Simulation summary

## Ba2SrPbO (barium strontium lead oxide) [P4/mmm]
PBEsol results
remark: doubtful: the cell and its end members may not have kept one structure
mixing enthalpy with respect to Pm-3m Ba3PbO and Pm-3m Sr3PbO: 18.72 meV atom⁻¹